According to vdW-DF2, a (100) slab of tetragonal BaRuIrGe2 [I-4m2] (film 8.5 angstroms in thickness) has an E_vac − E_CBM of 3.56 eV.
At the hybrid DFT (HSE06) level, a (100) slab of monoclinic K2CdCl4 [C2/m] (film 11.5 angstroms in thickness) shows an E_vac − E_CBM of 2.01 eV.
At the hybrid DFT (HSE06) level, the (010) surface of alpha-RuP4 [P21/c] (11.6 Å film) shows an E_vac − E_CBM of 4.60 eV.
At the DFT (r2SCAN) level, a (11-20) slab of rhombohedral strontium hexafluorogermanate (SrGeF6) [R-3m] (film 7.1 angstroms in thickness) shows an E_vac − E_CBM of 2.97 eV.
At the HISS+SOC level, a (110) slab of tetragonal Na4InBr5 [I4/m] (film 13.5 angstroms in thickness) shows an E_vac − E_CBM of 1.42 eV.
According to DFT (r2SCAN), a (110) slab of tetragonal Al2GeSe [I-42d] (film 10.1 angstroms in thickness) has an E_vac − E_CBM of 4.42 eV.
According to BEEF-vdW, a (010) slab of monoclinic In2Al2PSb3 [Cm] (film 6.6 angstroms in thickness) has an E_vac − E_CBM of 4.77 eV.
At the MGGAC level, a (11-20) slab of hexagonal RbAuTe [P6_3/mmc] (film 4.7 angstroms in thickness) shows an E_vac − E_CBM of 1.95 eV.
According to HSEsol, a (001) slab of B-tantalum pentoxide [C2/c] (film 10.7 angstroms in thickness) has an E_vac − E_CBM of 5.23 eV. In experiments on Ta2O5 (phase not stated), the electron affinity is 3.2 eV.
At the HSEsol level, a (110) slab of tetragonal calcium silicon nitride (CaSiN2) [I-42d] (film 3.7 angstroms in thickness) shows an E_vac − E_CBM of 1.64 eV.
According to r2SCAN+D4, the (010) surface of Na2TlAs [P21/m] (9.1 Å film) has an E_vac − E_CBM of 2.89 eV.
At the DFT-PBEsol level, a (11-20) slab of hexagonal Ca2AgAuAs2 [P-6m2] (film 8.8 angstroms in thickness) shows an E_vac − E_CBM of 3.72 eV.
At the DFT (r2SCAN) level, a (001) slab of orthorhombic Rb2CuCl2Br2 [Cmce] (film 10.7 angstroms in thickness) shows an E_vac − E_CBM of 5.52 eV.
At the DFT-PBEsol level, a (100) slab of tetragonal strontium lanthanum gallate (SrLaGaO4) [I4mm] (film 9.6 angstroms in thickness) shows an E_vac − E_CBM of 1.84 eV.
At the DFT (r2SCAN) level, a (010) slab of monoclinic cadmium metastannate (CdSnO3) [P2_1/m] (film 11.4 angstroms in thickness) shows an E_vac − E_CBM of 4.82 eV.
According to hybrid DFT (HSE06), a nanosheet of monoclinic Mo2SeTe3 [C2/m] (1 monolayer) (remark: doubtful) has an E_vac − E_CBM of 3.56 eV.